First-principles data

## amorphous InGaZnO<sub>4</sub> cooled from the melt at 3 K/ps, O atom (bonded to 1 In and 2 Ga; 3.95 Å from the defect) at interstitial H (charge +1; as a hydroxyl; nearest metals Ga at 2.4 Å, In at 2.6 Å, Zn at 2.7 Å, Zn at 2.7 Å and Ga at 2.9 Å)
HSE06 on r2SCAN geometries results
remark: such values missed their lab check; a learned potential made the glass
C_Q(¹⁷O): 6.13 MHz